{"formula": "rhombohedral AlInCd3O6", "sg": "R3m", "xc": "PBE+D3(BJ)", "remark": "doubtful: the gap is so narrow that the bands may be crossed or inverted", "calculated smallest direct gap [eV]": 0.091}
{"formula": "orthorhombic GaAlAsBi", "sg": "I212121", "xc": "DFT (LDA)", "remark": "without LO-TO splitting", "highest-frequency Γ mode without LO–TO splitting [1/cm]": 351}